Computed values

SiO₂ on Si₀.₅Ge₀.₅(001) pseudomorphic to Si, Si dangling bond (backed by two Si and one Ge, a model of the Pb1 centre) near the interface, 1.0 Å into the Si0.5Ge0.5 from interface 1, total charge 0, reaction: Si• + H2O → Si-OH + H by RPBE (remark: one path at one site in one model; the released atom ends up bonded, not free; an end point may not be fully relaxed; not checked against measurements) => initial-state energy, EIS, with the lone neutral dangling bond and H₂O in the gas phase as the energy zero 0.17 eV, transition-state energy relative to the isolated neutral dangling bond and gas-phase H₂O 2.04 eV
non-crystalline Ga-Zn oxide of metal composition Ga:Zn = 2:1, O atom (bonded to 3 Ga; 3.41 Å from the defect) at interstitial H (charge -1; as a hydroxyl; nearest metals Ga at 2.4 Å, Zn at 2.5 Å, Ga at 2.7 Å, Zn at 2.8 Å and Ga at 2.9 Å) by HSE06 on r2SCAN geometries (remark: such values missed their lab check; a learned potential made the glass; metals trap two of the electrons; includes a lasting rearrangement of the glass) => NQCC C_Q for ¹⁷O 5.42 MHz
the aqueous cleavage of the Si-N bond of Si(NH2)F2-N(SiH3)2 (a cluster model of silicon nitride) by F⁻ with NH4⁺, 3 further explicit waters, etchant at 1 mol/L, its parts already together, associative path by ωB97M-V/SMD//B3LYP-D4 (remark: this method missed its lab check; probably overstates the barrier, as another protonated group would leave first; counts from a minimum that may not be reached; ωB97M-V's Si-N barriers are far below those from measured etch rates) => Gibbs free energy barrier at 25 °C (largest rise from the reactants or any preceding minimum, including off-path minima) 43.8 kJ/mol, lg(k/s⁻¹) per bond from Eyring theory at 25 °C and c(preassociated etchant) = 1 mol/L 5.1
fluorinated hexagonal (wurtzite) ZnO(101̄0) with a surface F density of 11.9 nm⁻², B atom (in B2H6; bonded to 3 H, and to O of the surface) of reacted B2H6 (rearranged), 0.75 nm⁻² coverage by PBEsol ΔSCF on r2SCAN+rVV10 geometries (remark: not checked against measurements; the surface is metastable, as it has a lower form; other products may be lower) => B 1s core-level shift with respect to B bound to 4 H and another B in gaseous B₂H₆ -0.35 eV
triclinic Ge₄Se₃S in P1̄, interstitial Mg atom (Mgᵢ), ordered alloy, chemical potentials referenced to the elemental phases by rev-vdW-DF2 with HSE06 band edges (remark: a lower state may be missing; not checked against measurements) => formation energy (EF = Eg/2) 0.05 eV, favoured charge state with the Fermi energy at the middle of the band gap 2 e
the reaction N2H4* → 2 NH2* on Rh(111) precovered with 1.9 (Cp) per nm², 1.57 nm² cell by harmonic transition-state theory on rev-vdW-DF2 (remark: this method missed its lab check on clean surfaces' barriers) => log₁₀ of the forward rate constant kf (s⁻¹) at 200 °C 8.7, log₁₀ of the forward rate constant kf (s⁻¹) at 300 °C 9.4, log₁₀ of the forward rate constant kf (s⁻¹) at 400 °C 9.8, log10(k_rev/s⁻¹) at 300 °C, per site at unit coverages -1.9
zincblende BN, Pd-for-B substitution (Pd_{B}) by HSE06 => shortest Pd–N separation, defect charge -1 1.90 Å, distance of the Pd atom from the lattice site, charge -1 0.09 Å, shortest Pd–N separation, defect charge -2 1.91 Å, distance of the Pd atom from the lattice site, charge -2 0.02 Å, shortest Pd–N separation, defect charge -3 1.94 Å, distance of the Pd atom from the lattice site, charge -3 0.02 Å
GaN, Mg-Zn pair (Mg_{Ga}–Zn_{Ga}), charge 0, spin 1, about Cs symmetry, nucleus: Mg with 4 N at 2.02 to 2.09 Å, part of the defect, 2.09 Å from the atom with the most spin by HSE06 (remark: probably depends on the cell's size; the isotropic part lacks core polarization) => ²⁵Mg principal hyperfine coupling constant of smallest magnitude 1.50 MHz, principal value of A(²⁵Mg) with the second-largest magnitude 3.30 MHz, ²⁵Mg principal hyperfine coupling constant of largest magnitude 3.56 MHz
bare beta-Ga₂O₃(010), reaction GaCl3* + CH3CN(g) → GaCl3(CH3CN)* at a top Ga atom (originally bonded to 3 O), simulation cell with a 1.37 nm² cross-section parallel to the surface by r2SCAN+rVV10 (remark: not checked against measurements; a state may be metastable; the surface is metastable, as it has a lower form) => ΔE of ligand uptake -0.26 eV
single Ga atom adsorbed on TiN(111) with a complete O overlayer at the bulk-continuation N sites by r2SCAN+rVV10 (remark: an idealized termination) => nearest-neighbour distance to O at the saddle point for the most facile hop 2.14 Å, elevation above the unadsorbed surface's outermost atom at the activated state of the easiest hop 1.77 Å, QTAIM (Bader) charge at the saddle point of the lowest-barrier hop 0.80 e, absolute Hirshfeld spin moment of the adatom at the saddle point of the easiest hop 0.00 μB
gaseous SiMe3F, name: fluorotrimethylsilane by binary-encounter-Bethe (BEB) theory on Hartree-Fock orbitals with an ωB97M-V threshold (remark: this method missed its lab check) => maximum total electron ionization cross section σ_max 12.4 Å²
amorphous 1:1:2 indium-gallium-zinc oxide, Zn atom (bonded to 4 O; 3.07 Å from the defect) at an O vacancy with one H 3.1 Å away (charge -1; as H on metal; the missing O was bonded to 2 Ga and 1 Zn; the metals nearest to the vacant site are In at 1.8 Å, Zn at 2.1 Å, Ga at 2.7 Å, In at 3.0 Å and Ga at 3.1 Å) by r²SCAN (remark: such values missed their lab check; a learned potential made the glass; it may ionize in a larger cell; metals trap two of the electrons, and in HSE06 such forms are almost never as stable as charge +1) => nuclear quadrupole coupling constant C_Q of ⁶⁷Zn -18.3 MHz, electric field gradient asymmetry parameter 0.52
one adsorbed platinum atom at a step with a triangular microfacet (B type) on the (111) surface of palladium by r2SCAN+rVV10 (remark: this method missed its lab check on metal adatoms; the adatom is metastable, as it's lower once it enters or rearranges the surface; the slab's magnetism may be an artefact) => step-foot adsorption energy, E_ads = E(slab+atom) − E(slab) − E(atom) -5.344 eV
non-crystalline Ga-Zn oxide of metal composition Ga:Zn = 5:1, O atom (bonded to 3 Ga; to 3 Ga and 1 Zn without the defect; 3.82 Å from the defect) at interstitial H (charge +1; as a hydroxyl; nearest metals Ga at 2.3 Å, Zn at 2.4 Å, Zn at 2.8 Å, Ga at 3.0 Å and Ga at 3.3 Å) by LAK on r2SCAN geometries (remark: such values missed their lab check; a learned potential made the glass) => NQCC C_Q for ¹⁷O 4.25 MHz
gas-phase reaction MoO2(acac)2 + SiH(NH2)3 → MoH(O)(OSi(NH2)3)(acac)2, second reactant: a molecular model of a hydride on nitride; surface modeled: silicon nitride; acac: acetylacetonate by ωB97X-D3(BJ) (remark: a species has a lower, rearranged form) => Hirshfeld charge at the Mo center of the product 0.85 e, Hirshfeld charge at the Si center of the product 0.45 e
cubic Y2O3 in Ia-3, Ge on Y's site next to Hf on Y's site, charge -1, spin 1/2, on the Y site with 6 O at a mean 2.28 Å and the Y site with 6 O at a mean 2.28 Å, about C1 symmetry, nucleus: Y with 6 O at 2.27 to 2.33 Å, 3.3 Å from the atom with the most spin by DD-PBE0 on HSE06 geometries => Voronoi spin population of the atom 0.054 electrons